1. migration of the B atom deeper into Ru at its (10-10) surface, 1.4 × 10¹⁴ B atoms/cm², from the preferred adsorption site to the preferred site up to 2.15 Å below the surface: BEEF-vdW on rescaled rev-vdW-DF2 geometries (remark: not checked against measurements) overall electronic energy barrier (w/o ZPVE) 1.37 eV
2. migration of the N atom deeper into ScSi at its Sc-terminated (010) surface, b > a > c, N adlayer at 10.3 atoms nm⁻², 6 per cell, its weakest-bound atom from the most stable surface site to the most stable site no deeper than 2.15 Å, other adatoms left on the surface: RPBE on rescaled rev-vdW-DF2 geometries (remark: not checked against measurements) overall electronic energy barrier (w/o ZPVE) 1.57 eV
3. surface-fluorinated monoclinic ZrO2(-111) (F coverage: 18.0 atoms/nm²), ligand transfer F* + SnCl4 → Cl* + SnFCl3, which hands Cl to a top Zr atom (originally bonded to 5 F and 3 O), 1.33 nm² supercell: r2SCAN+rVV10 (remark: this method missed its lab check on barriers; a higher saddle may lie on the way; a more strongly bound state lies off this path; the ligand ends on another atom; the saddle may be that of another motion; the starting site has a lower form; the surface is metastable, as it has a lower form) overall barrier height with desorption, max(Ej − Ei) for state j after state i 1.21 eV
4. bulkward diffusion of O at tetragonal-phase MoSi2(110) (Mo/Si termination), oxygen at 1.9 atoms per nm², moving from its lowest energy minimum at depths up to 2.15 Å to its lowest at depths of 2.15 to 4.3 Å: RPBE on rescaled rev-vdW-DF2 geometries (remark: not checked against measurements; a host atom moved far off its site) overall electronic energy barrier (w/o ZPVE) 2.41 eV
5. rutile TiO2(110) after chlorination to a terminal Cl density of 2.6/nm² and a bridging Cl density of 2.6/nm², etch step *TiCl2 + *O + HF(g) + H2O(g) → *TiCl2-F + *O-H + H2O(g), where F is shared with Ti (HF splitting its H-F bond over TiCl2 and O, with H2O as the proton's relay), initial bond lengths of one Ti at the site: Ti–O 1.83, 1.84, 1.96, 2.01 Å and Ti–Cl 2.47, 2.50 Å, 1.15 nm² cell: r2SCAN+rVV10 (remark: not checked against measurements; a barrierless path may exist; a higher saddle may lie on the way; includes the strain of a crowded layer; other bonds change too; sensitive to the slab's thickness; the barrier may be largely the molecule's release from another site; the saddle covers only a later part of the step) overall barrier height with desorption, max(Ej − Ei) for state j after state i 1.69 eV
6. NiCl2 (10-14) surface, ligand transfer Cl* + Sn(acac)2 → acac* + SnCl(acac), which hands acac to a top Ni atom (originally bonded to 5 Cl), 1.44 nm² supercell: RPBE//r2SCAN+rVV10 (remark: r2SCAN+rVV10 missed its lab check on barriers; a higher saddle may lie on the way; a lower path may exist; crowded by its periodic images; no saddle was found; the barrier may be largely the molecule's release from another site) overall barrier height with desorption, max(Ej − Ei) for state j after state i 0.40 eV
7. hydroxylated Al2O3(0001) of the α phase, with 15.3 bridging OH groups per nm², reaction O-H* + WCl6 → O-WCl5* + HCl (first ligand exchange), cell area 1.37 nm²: rev-vdW-DF2//r2SCAN+rVV10 (remark: r2SCAN+rVV10 missed its lab check on barriers; a higher saddle may lie on the way; other bonds change too; the saddle covers only a later part of the step) overall kinetic barrier (largest E_later − E_earlier over all pairs of states, counting desorption) 0.50 eV
8. H out-diffusion at Si-terminated Mo3Si(110), 10.3 H/nm² adlayer (7 per cell), initial state: weakest-bound atom at its most stable site up to 2.15 Å deep, final state: at its most stable surface site, others adsorbed throughout: r2SCAN+rVV10 on rescaled rev-vdW-DF2 geometries (remark: not checked against measurements; a lower route may have been missed) overall electronic energy barrier (w/o ZPVE) 0.42 eV
9. fluorinated wurtzite ZnO(10-10), with 11.9 F per nm², ligand transfer F* + BF2Cl → Cl* + BF3, which hands Cl to a top Zn atom (originally bonded to 4 F and 1 O), 1.34 nm² cell: rev-vdW-DF2//r2SCAN+rVV10 (remark: r2SCAN+rVV10 missed its lab check on barriers; no saddle was found; the barrier from the intact adsorbed state is unknown; the surface is metastable, as it has a lower form) overall barrier height with desorption, max(Ej − Ei) for state j after state i 0.57 eV
10. outward O diffusion at TiSi(210) (Si/Ti termination), axes b < c < a, 1.0 O atoms/nm², from its most stable site up to 2.15 Å deep to that on the surface: RPBE on rescaled rev-vdW-DF2 geometries (remark: not checked against measurements; a host atom moved far off its site) overall electronic energy barrier (w/o ZPVE) 0.47 eV
11. HfF4 (amorphous), ligand transfer F* + TiCl4 → Cl* + TiFCl3, which hands Cl to a top Hf atom (originally bonded to 6 F), 1.39 nm² supercell: RPBE//r2SCAN+rVV10 (remark: r2SCAN+rVV10 missed its lab check on barriers; a higher saddle may lie on the way; a lower path may exist; a more strongly bound state lies off this path; one site of one small amorphous model) overall barrier height with desorption, max(Ej − Ei) for state j after state i 0.54 eV